Calculated properties

hafnium germanate (HfGeO₄) [C222₁] | DFT-r2SCAN (remark: doubtful: it includes the strain energy of another functional's geometry) | enthalpy of formation: -2.55 eV per atom
YBi₃S₄Se₂ [Pm] | DFT (LDA) (remark: doubtful: it includes the strain energy of another functional's geometry) | enthalpy of formation: -0.80 eV per atom
Zr3S4Se2 [Cm] | r2SCAN+rVV10 | enthalpy of formation: -1.78 eV per atom
SrGaB₂S₃O₃ [P1] | DFT (LDA) | enthalpy of formation: -1.75 eV per atom